Compound  Space group  Case  Theory  Remark  Result
amorphous InGaO_x (In/Ga = 1/1)  -  Ga atom (bonded to 4 O; 2.72 Å from the defect) at an O vacancy holding one H (charge +1; as H on metal; the missing O was bonded to 1 In and 2 Ga; nearest metals Ga at 1.8 Å, In at 2.0 Å, Ga at 2.7 Å, Ga at 3.0 Å and In at 3.2 Å)  r²SCAN  such values missed their lab check; a learned potential made the glass  gallium-71 quadrupolar coupling C_Q -26.0 MHz; EFG asymmetry parameter η 0.74
Cu_i in amorphous La₂Si₂O₇  -  charge -1, Fermi level at mid-gap, mean over cells' lowest sites  r²SCAN  not checked against measurements; a learned potential made the glass  incorporation energy with respect to bulk Cu 3.18 eV; E_sol (ref. free Cu atom) -0.72 eV
gas-phase dissociation ZrPhCl3 → ZrPhCl2 + Cl  -  -  ωB97M-V//ωB97X-D3(BJ)  not checked against measurements  BDE at 0 K 5.07 eV
La₂Pd₂Pb  P4/mbm  r2SCAN structure  r²SCAN + Boltzmann transport with a constant mean free path  this method missed its lab check; the mean Hall coefficient's sign depends on the scattering that is assumed; the bands' parts of the mean Hall coefficient nearly cancel, so unequal scattering could change even its sign  low-field ordinary Hall constant at 295 K for a field applied along the a direction (positive if hole-like) 0.657 ×10⁻¹⁰ m³/C; ordinary weak-field Hall coefficient at 295 K with the field along the c axis (negative for electron-like carriers) -2.46 ×10⁻¹⁰ m³/C; directional mean of the ordinary Hall coefficient for ω_cτ ≪ 1 at 295 K (R_H < 0 for electrons) -0.383 ×10⁻¹⁰ m³/C
C  Fd3̄m  Ce_C defect, neutral, 1e20 defects/cm³  PBEsol (partly with r²SCAN force constants) + T-matrix and Boltzmann transport  the same calculation in r2SCAN missed its lab check; from a small supercell, whose images affect the defect strongly  κ_L (300 K, boundary MFP 20 nm) 60.4 W/(m·K); κ_L (300 K, boundary MFP 100 nm) 154 W/(m·K); κ_L (300 K, boundary MFP 1000 nm) 274 W/(m·K)
gas-phase abstraction TiCpCl3 + CH3 → TiCpCl2 + CH3Cl  -  -  PW6B95-D3(BJ)//ωB97X-D3(BJ)  the same calculation in ωB97M-V missed its lab check on transition metals' reaction enthalpies  ΔH of reaction at 298 K -14.0 kJ mol⁻¹
hydroxylated monoclinic HfO₂(1̄11) surface (2.3 terminal OH/nm², 2.3 bridging OH/nm²)  -  C atom (in C6H15HfN2; bonded to 3 H and C; C-C 1.51 Å) of the adsorbed product of the step O-Hf(NEtMe)3* → O-Hf(NEtMe)(NMeCHMe)* + HNEtMe (earlier: Hf(NEtMe)4 binds at O-H and loses NEtMe as HNEtMe), coverage 0.76 per nm²  r²SCAN on r²SCAN+rVV10 geometries  the product may have lower forms  Bader atomic charge q(C) in the electronic ground state 0.04 e; final-state partial charge on C from Bader analysis, including the charge of the core hole -1.09 e; number of electrons gained by the adsorbate on core-hole formation from Bader analysis, which overestimates the charge transfer 0.18
a shorted capacitor of wurtzite Al0.67Sc0.33N (0001) between Rh-ended RhAl(001) electrodes  -  8 cation planes thick, ordered alloy with zigzag chains of the rarer cation, CsCl-type RhAl strained to fit the film, abrupt single-domain model, at the interface that the polarization points away from  r²SCAN+rVV10  not checked against measurements; the electrode is strained by up to 5.3%  N_contacts/A for N(film)–Rh(electrode) 12.1 per nm²; length of the shortest contact between nitrogen in the film and rhodium in the electrode 2.03 angstrom; average N–Rh contact length (N in the film, Rh in the electrode) 2.16 angstrom; N_contacts/A for Sc(film)–Rh(electrode) 13.3 per nm²; length of the shortest contact between scandium in the film and rhodium in the electrode 2.69 angstrom; average Sc–Rh contact length (Sc in the film, Rh in the electrode) 3.18 angstrom
benzene adsorbed on Ru(0001), with a quarter layer of O in hcp hollows (2×2)  -  coverage 0.99 per nm², intact  r²SCAN+rVV10  -  shortest C_ads–Ru_surf bond distance 2.21 angstrom; largest change in d(C–C) from the free to the adsorbed molecule 0.049 angstrom
amorphous InZnO_x (In/Zn = 1/3)  -  Zn atom (bonded to 4 O; to 5 O without the defect; 2.66 Å from the defect) at an O vacancy holding one H (charge -1; as H on metal; the missing O was bonded to 3 In and 1 Zn; nearest metals In at 1.7 Å, Zn at 2.0 Å, Zn at 2.2 Å, Zn at 2.7 Å and Zn at 3.0 Å)  HSE06 on r²SCAN geometries  such values missed their lab check; a learned potential made the glass; it may ionize in a larger cell; metals trap two of the electrons, and in HSE06 such forms are almost never as stable as charge +1  ⁶⁷Zn C_Q 14.8 MHz
amorphous Ta₂O₅ with 4.7 OH/nm²  -  HfCl4 adsorbed on a full inhibitor layer of ethanol (bound by EtOH + OH* → C2H5O* + H2O; 4.7 per nm²), 1.27 nm² cell, gas at 10 Pa  transition-state theory on rev-vdW-DF2//r²SCAN+rVV10  not checked against measurements; one patch of a glass that a learned potential made; the slab has a lower form; with estimated vibrations  log10 of the equilibrium fractional coverage by the intact molecule at 250 °C, ignoring reactions -9.8
α-cristobalite SiO2(101) with 4.9 single silanols per nm²  -  reaction O-SiH2(NEt2)* → O-SiH2(NHEt)* + CH2=CH2 (alkene elimination; following O-H* + SiH2(NEt2)2 → O-SiH2(NEt2)* + HNEt2; the grafted Si is bonded to one O of the surface), 1.63 nm² cell  transition-state theory on r²SCAN+rVV10  not checked against measurements  log10 of the rate coefficient for crossing the barrier, in s⁻¹, at 100 °C -12.8; log10 of the rate coefficient for crossing the barrier, in s⁻¹, at 200 °C -7.3; log10 of the rate coefficient for crossing the barrier, in s⁻¹, at 300 °C -3.8; log10 of the rate coefficient for crossing the barrier, in s⁻¹, at 400 °C -1.3
AlN(10-10), with one OH on each top Al and one H on each top N, after adsorbing 2.2 HF per nm²  -  reaction HF(g) → HF(surface, split or whole), 0.93 nm² cell  HSE06//r²SCAN+rVV10  not checked against measurements; a rebuilt layer, which a real surface needn't reach; the starting surface has a lower form  mean energy change of the reaction on going from zero to this coverage -1.87 eV; mean energy change of the reaction on going from 1.1 nm⁻² to this coverage -1.54 eV
beta-Si3N4  P63/m  As on Si's site, charge -2, spin 1/2, about C1 symmetry, nucleus: N with 3 Si at 1.72 to 1.75 Å, 3.06 Å from the atom with the most spin  r²SCAN on HSE06 geometries  this charge is never the stable one; in a test radical the isotropic part was over 25% off the all-electron value  a_iso(¹⁴N) 7.06 MHz; b(¹⁴N) in A∥ = a + 2b 2.03 MHz
gaseous AlH2(Me-amd)  -  10 Pa in 100 Pa of N2, Me-amd: N,N'-dimethylacetamidinate  unimolecular rate theory on r²SCAN-D4//PBE0-D3(BJ)  the same calculation in ωB97M-V missed its lab check on main-group rates  log10 of the total unimolecular decomposition rate constant in s⁻¹ at 100 °C, one-step channels -16.3; log10 of the total unimolecular decomposition rate constant in s⁻¹ at 200 °C, one-step channels -10.4; log10 of the total unimolecular decomposition rate constant in s⁻¹ at 300 °C, one-step channels -6.5; log10 of the total unimolecular decomposition rate constant in s⁻¹ at 400 °C, one-step channels -3.7; T(k_tot = 0.01 s⁻¹) for one-step unimolecular decomposition 475 °C
free pair of neutral fluorine and yttrium atoms  -  lowest electronic state found, the interaction energy over the bare nuclei's repulsion  scalar-relativistic r²SCAN  not checked against measurements  screening function at r = 0.15 Å 0.342; screening function at r = 0.2 Å 0.268; screening function at r = 0.25 Å 0.212; screening function at r = 0.3 Å 0.167; screening function at r = 0.35 Å 0.132; screening function at r = 0.4 Å 0.106
OSG (SiCOH) with one methyl group per Si atom (modeled as Si₂₂C₂₂O₃₃H₆₆)  -  reaction Si-O + HBr → Si-Br + H-O of one molecule with one Si-O bond, at one 1.63 Å bond picked as typical, with the attacked Si bonded to 3 O and 1 C, and the leaving O to 2 Si at an angle of 148° to the bond  PBE0-D3(BJ) on r²SCAN+rVV10 geometries  the glass is a bond-switching model  calculated supercell bandgap at the Γ point prior to insertion of the molecule 7.66 eV; calculated E_g(Γ) of the cell in the reactant complex 7.58 eV; calculated HOMO–LUMO gap of the transition-state cell at Γ 6.68 eV; calculated zone-centre energy gap of the cell at the product geometry 7.39 eV
vacuum-separated Hf₀.₅Zr₀.₅O₂ (100) slab containing 6 cation planes and constructed from the non-centrosymmetric orthorhombic structure (space group Pca2_1)  -  polar axis c, Hf and Zr in alternate planes, with 2 H2O taken up on each face per 26 Å² cell  LDA on r²SCAN+rVV10 geometries  the same calculation in r2SCAN+rVV10 missed its lab check  surface energy σ (mean of both faces, relative to the crystal and free H2O at 0 K) -0.44 J m⁻²; E_ads per H₂O on the clean slab (negative if exothermic) -1.800 eV
bare Co(0001)  -  inhibitor layer of butanethiol (bound by BuSH → C4H9S* + ½ H2), 1.47 nm² cell  rev-vdW-DF2//r²SCAN+rVV10  r2SCAN+rVV10 missed its lab check on layers' densities and losses  saturation coverage θ_sat (filled until no sites remain or further molecules gain over 1.5 eV less than the first) 6.1 molecules per nm²
gas-phase reaction YCp3(NHMe2) → YCp3 + HNMe2  -  -  a collision-limit estimate on PBE0-D3(BJ)  not checked against measurements  log10 k_∞ (s⁻¹), upper bound, 200 °C 10.8; log10 k_∞ (s⁻¹), upper bound, 300 °C 12.1; log10 k_∞ (s⁻¹), upper bound, 400 °C 13.0
O₃ on the bare GaAs(110) surface  -  coverage 0.74 per nm², intact  ωB97M-V//r²SCAN+rVV10  the same calculation in r2SCAN+rVV10 missed its lab check; at best metastable, as a reacted form is lower in r2SCAN+rVV10; a bond of the surface opens  ΔE_ads (negative means binding) -2.60 eV
bare Rh(111)  -  O atom (bonded to O, and to 2 Rh of the surface) of intact adsorbed O2, coverage 1.01 per nm²  r²SCAN+rVV10  -  r(O-O) 1.41 angstrom; d(O–Rh_surf) 2.08 angstrom; vertical offset Δz from the highest non-H atom of the pre-adsorption surface 1.6 angstrom
gaseous Rh(SiH2Cl)Cl2  -  -  ωB97M-V//ωB97X-D3(BJ)  -  relative energy of the singlet (triplet taken as zero) 5.0 kJ mol⁻¹
gaseous SiH(OEt)3  -  name: triethoxysilane  ωB97M-V without VV10//ωB97X-D3(BJ)  not checked against measurements  α_iso (static, electronic) 16.5 Å^3
amorphous InGaZnO₄ with 6.9 OH groups/nm²  -  Zn atom (bonded to 2 Cl, and to 2 O of the surface) of intact adsorbed ZnCl2, coverage 0.86 per nm²  PBEsol ΔSCF on r²SCAN+rVV10 geometries  its lab check passed, but had no case like this; one small patch, and a learned potential made the glass; the surface is metastable, as it has a lower form; a bond of the surface opens  ΔBE(Zn 2p3/2) vs. the substrate peak 1.14 eV
B- and P-doped silica glass with B:P:Si = 3:2:14 (simulated as Si₂₈B₆P₄O₇₅)  -  reaction P-O + H2O → P-OH + H-O of one molecule with one P-O bond, at one 1.57 Å bond picked for a low transition state, with the attacked P bonded to 4 O, and the leaving O to 1 P and 1 Si at an angle of 128° to the bond, at the transition state  r²SCAN+rVV10  the glass is a bond-switching model; the highest of 2 saddles; the H passes by way of another atom; a higher saddle may lie on the way  net charge on the attacked P by Bader partitioning 3.72 e; leaving O Bader charge -1.59 e; atoms-in-molecules (AIM) net charge of the molecule's oxygen -1.32 e; Bader charge of the transferred hydrogen 0.64 e
bare CoSi2(111), ending in a Si-Co-Si trilayer  -  Cl atom (in BCl2; bonded to B) of reacted BCl3 (split into BCl2 (on Co and Si) and Cl (on Co and Si)), coverage 0.91 per nm²  RPBE ΔSCF on r²SCAN+rVV10 geometries  not checked against measurements; other products may be lower  BE(Cl 2p3/2) + Φ(adsorbate-free surface) − BE(Cl 2p3/2, Cl bonded to B in BCl₃ gas) -2.70 eV
otherwise H-terminated Si(001)-(2×1) with nonrebonded SB steps  -  reaction SiHCl3(g) → SiHCl2* + Cl* (dissociative adsorption) at two neighbouring atoms of a step's edge (bare Si and bare Si), 4.73 nm² cell  transition-state theory on HSE06-D3(BJ)//r²SCAN+rVV10  r2SCAN+rVV10 missed its lab check on barriers; a higher saddle may lie on the way; a spin crossing wasn't calculated  log10(rate/s⁻¹) per free site from the gas at 1 Torr, 400 °C 0.6; log10(rate/s⁻¹) per free site from the gas at 1 Torr, 600 °C 0.7; log10(rate/s⁻¹) per free site from the gas at 1 Torr, 800 °C 0.9; log10(rate/s⁻¹) per free site from the gas at 1 Torr, 1000 °C 1.0; log10 of the rate coefficient in s⁻¹ for crossing the barrier out of the adsorbed state at 400 °C 7.6; log10 of the rate coefficient in s⁻¹ for crossing the barrier out of the adsorbed state at 600 °C 8.6
polar orthorhombic (Pca21) Hf0.5Zr0.5O2 with La on 12.5% of the cation sites and W on 6.25% of the cation sites  -  stress-free, one quasi-random Hf13Zr13La4W2O64 cell  r²SCAN  not checked against measurements  ⟨ε_∞⟩ 4.89
aqueous Ge-H hydrolysis of the SiGe model cluster Ge(SiH₃)F₂-H by H2O  -  3 further explicit waters, in pure water, associative path  PBE0-D3(BJ)/SMD//B3LYP-D4  this method missed its lab check; the change with temperature is unreliable; ωB97M-V's barriers for Ge and SiGe are far above those from measured etch rates  log10(k_Eyring/s⁻¹) per bond at 80 °C in pure water -4.2; log10(k_Eyring/s⁻¹) per bond at 160 °C in pure water -2.5
monoclinic ZrO₂, space group P21/c, doped with neodymium (6.25% of cation sites) and containing 1.56% compensating oxygen vacancies  -  stress-free, one quasi-random Zr30Nd2O63 cell  r²SCAN+rVV10  -  effective coordination number of Nd 6.3; mean bond distance of Nd to its bonded neighbours 2.322 angstrom; effective coordination number of Zr 6.6; mean bond distance of Zr to its bonded neighbours 2.142 angstrom; effective coordination number of O 3.4; mean bond distance of O to its bonded neighbours 2.148 angstrom
tetragonal MoSi₂  -  r2SCAN structure  LAK + Boltzmann transport with a constant relaxation time  the same calculation in r2SCAN missed its lab check on Hall coefficients for a constant mean free path  low-field ordinary Hall constant at 295 K for a field applied along the a direction (positive if hole-like) -10.7 ×10⁻¹⁰ m³/C; ordinary weak-field Hall coefficient at 295 K with the field along the c axis (negative for electron-like carriers) 62.4 ×10⁻¹⁰ m³/C; directional mean of the ordinary Hall coefficient for ω_cτ ≪ 1 at 295 K (R_H < 0 for electrons) 13.6 ×10⁻¹⁰ m³/C